First-principles data

As measured, ZnO (wurtzite, P63mc) has an electron mass of 0.29 m_e (polaron mass, cyclotron resonance). DFT (LDA) gives rock-salt ZnO [Fm-3m] an electron effective mass of 0.21 electron masses.
In the lab, AlPO4 (phase not stated) shows an optical gap of 8.1 eV. DFT (LDA) gives AlPO₄ [I-4] a computed band gap of 6.07 eV.
revPBE predicts that LiPN₂ [I-42d] has a hole mass (harmonic mean over directions) of 1.256 m_e.
DFT (LDA) gives 2H-MoSSe [P6₃mc] a computed smallest direct gap of 1.547 eV.
As measured, unstrained Sn (grey, diamond, Fd-3m) has a density of 5.75 g/cm³ (298 K). DFT (PBEsol) predicts that α-Sn [Fd-3m] (-0.5% biaxial strain in the (001) plane) has a density of 5.688 g/cm³, a mean distance to the nearest neighbour of 2.824 Å, a shortest distance from Sn to its first shell of neighbours of 2.824 Å and a longest distance from Sn to its first shell of neighbours of 2.824 Å.
DFT (PBEsol) gives AlB₃As₄ [P-43m] a density of 4.689 g/cm³, a mean distance to the nearest neighbour of 2.157 Å, a lattice constant a of 5.029 Å, a mean distance from Al to its 4 nearest neighbours of 2.323 Å and a mean distance from B to its 4 nearest neighbours of 2.133 Å.
SCAN gives Cu3Au-type LiAu₃ a density of states within about 0.2 eV of the Fermi level of 0.310 states/eV per atom and a mean Fermi velocity of 7.492 10⁵ m/s.
DFT (LDA) gives ε-HfH₂ a density of states within about 0.2 eV of the Fermi level of 0.182 states/eV per atom and a mean Fermi velocity of 4.842 10⁵ m/s.